Computed values

interstitial H in amorphous In-Mg oxide (In:Mg = 5:1), 145-atom sample no. 2; r2SCAN (remark: a learned potential made the glass; not checked against measurements; the RPA puts such levels lower in energy; the trap may ionise in a larger cell); E_CBM − ε(+1/-1), each charge state in its own ground-state site: -1.04 eV
interstitial oxygen in amorphous indium zinc oxide (In:Zn = 5:1), where at net charge 0 the defect is a peroxide dumbbell, its two O ends bound to In at 2.19/2.20/2.64 Å and 2.13/2.29 Å respectively; r2SCAN (remark: a learned potential made the glass; not checked against measurements, and a related check on crystals missed; a single hole may be bound too weakly; one site in one model; a lower form of another sort isn't counted); (-1/-2) charge transition level below the CBM: 0.61 eV; (-1/-2) charge transition level above the VBM: 0.34 eV